formula	space group	system	method	remark	result
non-crystalline In-Zn oxide of metal composition In:Zn = 1:3	-	O atom (of a hydroxyl; neighbours Zn at 2.06 Å (which has 4 O), In at 2.16 Å (5 O), In at 2.30 Å (6 O); H at 1.019 Å; 1.02 Å from the defect) at interstitial H (charge +1; as a hydroxyl; nearest metals Zn at 2.3 Å, Zn at 2.4 Å, In at 2.6 Å, In at 2.8 Å and In at 2.9 Å), broadening of 1 eV, energy axis shifted so the ZnO peak matches experiment	r2SCAN with a full core hole	not checked against measurements; a learned potential made the glass	peak cross-section of the O K-edge absorption (1st of 2 peaks) 0.83 Mb; peak cross-section of the O K-edge absorption (2nd of 2 peaks) 1.49 Mb
(101) surface of α-cristobalite SiO2 with a single-silanol density of 4.9 nm⁻²	-	C atom (in C8H17FeN2; bonded to 2 N and C) of the adsorbed product of the step O-H* + Fe(iPr-amd)2 → O-Fe(iPr-amd)* + HiPr-amd (iPr-amd = N,N'-diisopropylacetamidinato), coverage = 0.61/nm2	r2SCAN ΔSCF on r2SCAN+rVV10 geometries	not checked against measurements; the product may have lower forms; less sure, as electrons probably drifted into a level that the hole pulls down	core-level C 1s binding-energy shift (relative to C bonded to 4 H in gaseous CH4) 0.95 eV; final-state (screening) part of the C 1s shift (relative to C bonded to 4 H in gaseous CH4) -2.38 eV
amorphous oxide with a metal composition of In:Ga:Zn = 2:3:1	-	Zn atom (bonded to 4 O; to 5 O without the defect; 2.14 Å from the defect) at an O vacancy (charge +2; the missing O was bonded to 2 Ga and 1 Zn; nearest metals Ga at 2.0 Å, Zn at 2.1 Å, Zn at 2.7 Å, Ga at 3.2 Å and Ga at 3.2 Å)	r²SCAN	not checked against measurements; a learned potential made the glass; includes a lasting rearrangement of the glass; without the cell's charged background, about 0.2 eV higher per unit of positive charge; with the core hole its sign may differ	initial-state Zn 1s binding-energy shift (relative to its element's mean in the defect-free film) 0.62 eV; initial-state Zn 1s binding-energy shift (relative to the same atom without the defect) 0.57 eV
SiH2Cl2* → SiHCl2* + H* on the Si-terminated NbSi2(10-12) surface with 7.8 CH3O/nm² preadsorbed	-	slab area 1.53 × 10⁻¹⁴ cm² per cell	r2SCAN+rVV10//rev-vdW-DF2	the same calculation in rev-vdW-DF2 missed its lab check on clean surfaces' barriers; the saddle has no imaginary mode on a rigid slab; the surface itself rearranges; the layer rearranges into a higher form than its reference, and a lower one may exist; it binds differently on the clean surface	energy of the transition state less that on the clean surface, both relative to the gas 2.12 eV
SiH2Cl2 on H-covered GaN(0001) where H occupies 3/4 of the top-layer Ga atoms	-	undissociated, 0.95 molecules/nm²	ωB97M-V//r2SCAN+rVV10	not checked against measurements; the slab has an unscreened polarization field; at best metastable, as a reacted form is lower in r2SCAN+rVV10; a bond of the surface opens	adsorption energy (negative if bound) -0.82 eV
the aqueous equilibrium [Fe(C4H5O6)(H2O)4]⁺ ⇌ [Fe(C4H4O6)(H2O)3] + H2O + H⁺	-	ligand, in any protonation state: L-tartrate	ωB97M-V/SMD//B3LYP-D4 with no outer waters and a literature proton hydration energy	this method missed its lab check; the method's mean absolute error on like measurements is 4.1 log units	pKa at 25 °C -0.9; standard Gibbs energy of reaction at 25 °C -4.9 kJ/mol
clean AlN(10-10) surface	-	reacted W(NtBu)2(NMe2)2 (split into C10H24N3W (on Al and N) and C2H6N (on Al)), coverage = 0.59/nm2	r2SCAN on r2SCAN+rVV10 geometries	other products may be lower	shift of the vacuum level by the adsorbate (relative to the adsorbate-free surface) -0.93 eV
the reaction Zr(CH3)2Cp2* → Zr(CH2)(CH3)Cp2* + H* on Si-terminated ZrSi2(021) (axes c < a < b)	-	-	rev-vdW-DF2	-	C-H distance in the transition state (breaking bond) 1.54 Å; magnitude of the transition state's imaginary frequency (rigid slab) 1143 cm-1; net Bader charge on the adsorbate in the transition state -0.57 e; zero-point correction to the forward barrier -0.12 eV
clean InAs(110) surface	-	Cl atom (in ClMoO2; bonded to Mo) of the adsorbed product of the step MoO2Cl2 → MoO2Cl* + Cl*, coverage = 0.64/nm2	PBEsol ΔSCF on r2SCAN+rVV10 geometries	its lab check passed, but had no case like this; the product may have lower forms; less sure, as electrons probably drifted into a level that the hole pulls down	core-level Cl 2p3/2 binding energy (from the vacuum level of the adsorbate-free surface, calibrated to one measured line) 204.08 eV
Pd2Al3	P-3m1	freestanding nanowire (growth direction [2-1-10], diameter 0.76 nm), 12 atoms/cell, cell formula Al7Pd5	r²SCAN	not checked against measurements; partly reconstructed from the ideal cut	excess energy over the bulk crystal (0 K, surplus atoms referred to Pd metal) 0.948 eV/atom; excess energy per nominal surface area (0 K, surplus atoms referred to Pd metal) 1.81 J/m²
4H-silicon carbide	P6_3mc	complex of a vanadium-on-silicon substitution and the carbon vacancy, in the hh configuration (C on h, Si on h), M = 1 μB (q = +2) and 2 μB (q = +1), metastable structure at q = +2	r²SCAN	one charge would lose its carrier to a band	mass-weighted displacement ΔQ between the charge states (+2/+1) 0.99 amu^½ Å; largest displacement of an atom between the charge states (+2/+1) 0.10 Å
bare RuAl(110)	-	ordered monolayer of the thiol C6H6S (R-SH → RS* + ½ H2, R = phenyl), 3.19 molecules per nm², 2 per cell	rev-vdW-DF2	r2SCAN+rVV10's magnetism here may be an artefact; a ring has leant over, and binds through its carbons	mean number of bonds to the surface 5.5 per molecule; mean bond length from the molecule's S to the surface's Ru 2.34 Å; mean bond length from the molecule's C to the surface's Ru 2.28 Å; bond length from the molecule's C to the surface's Al 2.30 Å; bond length from the molecule's S to the surface's Al 2.54 Å
bilayer of α-In2Se3-type In2Te3 (fourfold side down) sliding from AbBcA BaAcB to AbBcA CbBaC stacking	-	bottom-up stacking notation, uppercase anions	optB86b-vdW	not checked against measurements; rough, as the gap is nearly or fully closed; a layer's own planes slip at some shifts, so it may keep its form only by symmetry; sensitive to the choice of valence shells; a change to the β form may be easier than sliding	sliding barrier (out of AbBcA CbBaC stacking) 31.03 meV per unit cell; sliding barrier per area (out of AbBcA CbBaC stacking) 1.906 meV/Å²; sliding barrier (out of AbBcA BaAcB stacking) 26.91 meV per unit cell
rhombohedral BTO	-	yttrium-on-barium substitution (Y_{Ba})	HSE06	not converged with the cell's size; this method missed its lab check on levels	zero phonon line (hole capture at charge 0) 3.57 eV; relaxation energy (hole capture at charge 0) 0.97 eV; mean phonon energy (hole capture at charge 0) 80 meV; lower bound on the Huang Rhys factor (hole capture at charge 0) 12.2; classical barrier to nonradiative capture (hole capture at charge 0) 1.74 eV; emission peak if radiative (hole capture at charge 0) 2.60 eV
boron arsenide	F-43m	biaxial tension, εxx = εyy, σzz = 0, z ⊥ (110)	HSE06 on r2SCAN geometries	on a coarse k-mesh that may miss the band edges	band gap (at r2SCAN's highest stress) 0.68 eV
a single W adatom on Pt(111) under 3% of biaxial compression	-	-	PBEsol	not checked against measurements	hopping diffusion barrier in the easiest direction 0.152 eV; barrier for exchange with a surface atom 0.968 eV
gaseous RhCl(PF3)	-	name: chloro(trifluorophosphine)rhodium	binary-encounter-Bethe (BEB) theory on G0W0 levels//ωB97X-D3(BJ)	not checked against measurements; a ground state's spin is unsure	peak total electron-impact ionization cross section 15.1 Å²; electron energy at the peak of the ionization cross section 86 eV
polar orthorhombic (Pca21) HfO2 with Sr on 6.25% of the cation sites and W on 6.25% of the cation sites	-	stress-free, one quasi-random Hf28Sr2W2O64 cell, uniform polarization reversal with the polar and spacer layers swapping roles	r2SCAN+rVV10	this method missed its lab check; another path to the same state is lower; real films switch at far lower fields	intrinsic coercive field from the path's steepest slope (forward) 8.3 MV/cm; intrinsic coercive field from the path's steepest slope (backward) 11.4 MV/cm
amorphous InGaZnO4	-	Zn atom (bonded to 4 O; 3.95 Å from the defect) at an O vacancy holding one H (charge -1; as H on metal; the missing O was bonded to 2 Ga and 1 Zn; nearest metals Ga at 1.4 Å, Zn at 1.9 Å, Ga at 2.3 Å, Ga at 3.0 Å and Zn at 3.4 Å)	r²SCAN	such values missed their lab check; a learned potential made the glass; it may ionize in a larger cell; metals trap two of the electrons, and in HSE06 such forms are almost never as stable as charge +1	quadrupole coupling C_Q of ⁶⁷Zn 16.7 MHz; field-gradient asymmetry η 0.74
monoclinic gallium(III) oxide	-	complex of the gallium vacancy and hydrogen at an interstitial site (V_{Ga}–H_{i}), 4-coordinate Ga site, mean Ga–O bond length 1.84 Å, spin-only moments 1 μB (charge -1) and 0 μB (charge -2), charge -2 in a higher-lying local minimum	DD-r2SCAN + one-dimensional multiphonon theory with HSE06 coupling	the host also self-traps holes; from an extrapolated curve; other routes probably dominate; such values missed their lab check badly, and real capture can be far faster	direct multiphonon capture cross-section at 300 K (hole capture at charge -2) 1.4e-19 cm²
sapphire (aluminum oxide)	-	complex of a carbon-on-oxygen substitution and an yttrium-on-aluminum substitution (C_{O}–Y_{Al}), charge +1, spin 1/2, about C1 symmetry, nucleus: Al with 6 O at 1.84 to 1.97 Å, 2.88 Å from the atom with the most spin	r2SCAN on HSE06 geometries	a lower, rearranged state exists; the isotropic part lacks core polarization	isotropic ²⁷Al hyperfine coupling a 19.9 MHz; axial ²⁷Al hyperfine coupling b (A∥ = a + 2b) 1.78 MHz
BAs (F-43m) with a substitutional magnesium concentration of 2.3×10²¹ cm⁻³ (6.25% of the boron sublattice)	-	neutral dopants in a periodic supercell, undoped r2SCAN lattice parameters	r²SCAN	not checked against measurements	change from spin-orbit coupling in the Fermi level's depth in the band (undoped host with as many holes in rigid bands) 0.065 eV
non-crystalline In-Zn oxide of metal composition In:Zn = 2:1	-	O atom (bonded to 2 In and 2 Zn; 3.53 Å from the defect) at interstitial H (charge +1; as a hydroxyl; nearest metals In at 2.6 Å, In at 2.6 Å, In at 2.7 Å, Zn at 2.8 Å and Zn at 2.9 Å)	r²SCAN	such values missed their lab check; a learned potential made the glass	quadrupole coupling C_Q of ¹⁷O -2.58 MHz; field-gradient asymmetry η 0.84
AuAl2	Fm-3m	V migration by the vacancy mechanism, on Al's site, paired with a vacancy of Al, rich limits set by the pure elements or spontaneous vacancies, ignoring other compounds	RPBE on r2SCAN geometries	the same calculation in r2SCAN missed its lab check; diffusion in real samples may be far faster	activation energy of diffusion with equilibrium vacancies (Au-rich) 1.59 eV; activation energy of diffusion with equilibrium vacancies (Al-rich) 2.22 eV
SiH(CH3)3* → Si(CH3)3* + H* on Ir(111) already carrying 7.8 × 10¹⁴ Si adatoms/cm²	-	slab area 1.03 × 10⁻¹⁴ cm² per cell	rev-vdW-DF2	this method missed its lab check on clean surfaces' barriers	activation barrier from the adsorbed reactant 0.29 eV; energy of the transition state relative to the gas-phase reactant -0.11 eV
3-atom Mo cluster on the bare IrO2(110) surface	-	most stable structure located, not reacted with the substrate	PBEsol	the same calculation in r2SCAN+rVV10 missed its lab check; may include a change of the surface itself; rests on an intact structure that is metastable against reacting with the surface; the thin slab distorts	binding energy per atom against isolated adatoms (positive if bound) 0.54 eV; energy to detach one atom as an isolated adatom 0.35 eV; energy per atom relative to the bulk metal 0.93 eV; binding energy per atom against free atoms (positive if bound) 6.19 eV
elementary step cyclo[CH(SiH2)CHCHCHCH]* → (Cp)* + SiH2* on Mo/Si-terminated (110) tetragonal MoSi2	-	-	optB88-vdW//rev-vdW-DF2	not checked against measurements	reaction energy (each species adsorbed separately) 0.10 eV
amorphous oxide with a metal composition of In:Ga:Zn = 2:1:3	-	H atom (neighbours In at 1.95 Å (which has 5 O), In at 1.98 Å (5 O); nearest O at 2.59 and 2.63 Å) at an O vacancy holding one H (charge +1; as H on metal; the missing O was bonded to 3 In and 1 Zn; nearest metals In at 2.0 Å, In at 2.1 Å, Zn at 2.5 Å, In at 2.6 Å and Zn at 3.2 Å)	LAK on r2SCAN geometries	such values missed their lab check, which had only other elements; a learned potential made the glass	quadrupole coupling C_Q of ²H 0.058 MHz; field-gradient asymmetry η 0.07
polar orthorhombic HfO2 (space group Pca2_1) with 6.25% of the cations replaced by Al and 6.25% by V	-	stress-free, single Hf28Al2V2O64 special quasirandom structure, collective polarization reversal through the nonpolar tetragonal intermediate	HSE06 on r2SCAN+rVV10 geometries	not checked against measurements; the tetragonal structure is distorted	switching barrier 21.2 meV per formula unit
Nb_i in amorphous W39Si23N38	-	initial guess: largest voids, structure relaxed, mean across sites	RPBE on r2SCAN geometries	not checked against measurements; a learned potential made the glass; the glass settled further at some sites; an estimate, as the glass settled further at some sites	solution energy (against bulk Nb) -0.69 eV
Ti diffusion along the coincidence interface of Mo(110) with Ta-terminated WC-type TaN(0001)	-	matched at 15:14 surface cells, rotated by 0.4°, TaN strained by 1.4% and -0.7%	PBEsol	the same calculation in r2SCAN missed its lab check; an idealized interface	segregation energy from its most stable site in bulk Mo (negative if bound) 0.11 eV
non-crystalline In-Ga oxide of metal composition In:Ga = 3:1	-	nearest metal to an H on metal at interstitial H (charge -1)	LAK ΔSCF on r2SCAN geometries	not checked against measurements; a learned potential made the glass; some sites include a lasting rearrangement of the glass; most sites probably have a lower form	scatter (1σ) of the core-level Ga 2p binding-energy shift (over 8 sites where that is Ga) 0.20 eV